Computed values

r2SCAN predicts that tetragonal La<sub>2</sub>Pt<sub>6</sub>P<sub>3</sub> in #141 has a La 5d PDOS per atom integrated over occupied states of 2.1, a centre of gravity of the occupied La 5d states with respect to the Fermi energy of -3.60 eV, a La 4f PDOS per atom integrated over occupied states of 0.2, a centre of gravity of the occupied La 4f states with respect to the Fermi energy of -2.50 eV, a Pt 5d PDOS per atom integrated over occupied states of 8.9 and a centre of gravity of the occupied Pt 5d states with respect to the Fermi energy of -3.72 eV. r²SCAN+rVV10 predicts that monoclinic Pd<sub>2</sub>Bi<sub>5</sub> in #15 has a Pd 4d PDOS per atom integrated over occupied states of 9.3, a centre of gravity of the occupied Pd 4d states with respect to the Fermi energy of -3.33 eV, a Bi 6s PDOS per atom integrated over occupied states of 1.9, a centre of gravity of the occupied Bi 6s states with respect to the Fermi energy of -10.92 eV, a Bi 6p PDOS per atom integrated over occupied states of 3.0 and a centre of gravity of the occupied Bi 6p states with respect to the Fermi energy of -3.16 eV.